{"compound": "Ge at the (11-21)[1-100] symmetric tilt grain boundary of hcp Ru", "system": "substitutional for Ru in the GB plane, 0.84 nm² per solute", "method": "DFT (r2SCAN)", "remark": "this method missed its lab check", "dopant or impurity segregation energy, bulk Ru substitutional site as zero (negative if trapped) [eV]": -0.67}